Computed values

(101)-oriented tetragonal Y$_{5}$Al surface [P4/mmm], terminated by Y over Y and YAl by DFT-r2SCAN -> site-projected magnetic moment of the outermost Y atoms 0.02 μB
(110)-oriented fergusonite GdTaO$_{4}$ surface [C2/c], terminated by GdO over O by DFT-r2SCAN -> site-projected magnetic moment of the outermost Gd atoms 6.79 μB
serrabrancaite (MnPO$_{4}$·H$_{2}$O), (001) face, terminated by half a layer of Mn over O by r2SCAN+U -> site-projected magnetic moment of the outermost Mn atoms 3.20 μB
(201)-oriented tetragonal Mo$_{2}$MnB$_{2}$ surface [P4/mbm], terminated by B over Mo by DFT-r2SCAN -> site-projected magnetic moment of the outermost Mn atoms 3.19 μB
monoclinic Ba$_{5}$Ru$_{2}$O$_{9}$(O$_{2}$) [C2/c], (110) face, terminated by Ba (out of Ba$_{3}$Ru$_{2}$) over O, half a layer of O, 2 O, Ba$_{2}$Ru$_{2}$ (out of Ba$_{3}$Ru$_{2}$) and 2 O by DFT-r2SCAN -> site-projected magnetic moment of the outermost Ru atoms 1.36 μB
(010)-oriented monoclinic MnTaO$_{4}$ surface [P2/c], terminated by 2 O over Mn by r2SCAN+U -> site-projected magnetic moment of the outermost Mn atoms 3.26 μB
(100)-oriented C15b HfNi$_{5}$ surface, terminated by half a layer of Ni over 2 Ni by DFT-r2SCAN -> site-projected magnetic moment of the outermost Ni atoms 0.71 μB
GdBi2O4I [P4/mmm], (102) surface, ending in O over O and GdBi2I by DFT-r2SCAN -> site-projected magnetic moment of the outermost Gd atoms 6.86 μB
(101)-oriented tetragonal Sr$_{2}$FeO$_{3}$F surface [P4/nmm], terminated by half a layer of Fe$_{2}$O$_{2}$ over OF by r2SCAN+U -> site-projected magnetic moment of the outermost Fe atoms 3.67 μB
(010)-oriented triclinic Fe$_{7}$(PO$_{4}$)$_{6}$ surface [P-1], terminated by O (out of FeO$_{3}$) over FeO$_{2}$ (out of FeO$_{3}$) and P by r2SCAN+U -> site-projected magnetic moment of the outermost Fe atoms 3.80 μB
(0001)-oriented rhombohedral Fe$_{2}$Co$_{2}$Ge surface [R-3m], terminated by half a layer of Ge over Co by DFT-r2SCAN -> site-projected magnetic moment of the outermost Co atoms 1.97 μB, site-projected magnetic moment of the outermost Fe atoms 2.82 μB
(001)-oriented triclinic Ca$_{2}$FeRhO$_{6}$ surface [P-1], terminated by half a layer of Fe over O by DFT-r2SCAN -> site-projected magnetic moment of the outermost Fe atoms 3.29 μB, site-projected magnetic moment of the outermost Rh atoms 0.82 μB
(101)-oriented tetragonal HfVGe surface [I4/mmm], terminated by half a layer of V over Hf by DFT-r2SCAN -> site-projected magnetic moment of the outermost V atoms 2.25 μB
(301)-oriented monoclinic BiRuO$_{4}$ surface [C2/c], terminated by BiRuO$_{4}$ over BiRuO$_{4}$ by DFT-r2SCAN -> site-projected magnetic moment of the outermost Ru atoms 0.28 μB
ScCo2 [Fd-3m], (111) surface, ending in half a plane of Co over Sc by DFT-r2SCAN -> site-projected magnetic moment of the outermost Co atoms 1.94 μB, site-projected magnetic moment of the outermost Sc atoms 0.45 μB
(103)-oriented tetragonal UMn$_{2}$Ge$_{2}$ surface [I4/mmm], terminated by Mn over Ge by DFT-r2SCAN -> site-projected magnetic moment of the outermost Mn atoms 3.93 μB, site-projected magnetic moment of the outermost U atoms 2.54 μB
(101)-oriented tetragonal CrH$_{2}$ surface [I4/mmm], terminated by H over Cr by DFT-r2SCAN -> site-projected magnetic moment of the outermost Cr atoms 2.63 μB
Cu2FeSnS4 [P-42m], (001) surface, ending in half a plane of Cu over 2 S by DFT-r2SCAN -> site-projected magnetic moment of the outermost Fe atoms 3.26 μB
(10-11)-oriented rhombohedral RbYbO$_{2}$ surface [R-3m], terminated by half a layer of Rb over O by DFT-r2SCAN -> site-projected magnetic moment of the outermost Yb atoms 0.88 μB
(2-10)-oriented triclinic Li$_{2}$CuW$_{2}$O$_{8}$ surface [P-1], terminated by O (out of CuO$_{4}$) over LiO$_{2}$, W, CuO$_{3}$ (out of CuO$_{4}$) and W by DFT-r2SCAN -> site-projected magnetic moment of the outermost Cu atoms 0.65 μB
(110)-oriented orthorhombic GdAl surface [Cmcm], terminated by Gd over Al by DFT-r2SCAN -> site-projected magnetic moment of the outermost Gd atoms 7.50 μB
BaNiS2 [P4/nmm], (110) surface, ending in half a plane of S over BaNiS by DFT-r2SCAN -> site-projected magnetic moment of the outermost Ni atoms 1.26 μB
(001)-oriented orthorhombic PuPd surface [Pnma], terminated by PuPd over PuPd by DFT-r2SCAN -> site-projected magnetic moment of the outermost Pu atoms 5.14 μB
(110)-oriented cubic AgGaCr$_{4}$S$_{8}$ surface [F-43m], terminated by S (out of CrS) over Cr (out of CrS), S, AgGaCr$_{2}$S$_{4}$, S and CrS by DFT-r2SCAN -> site-projected magnetic moment of the outermost Cr atoms 2.71 μB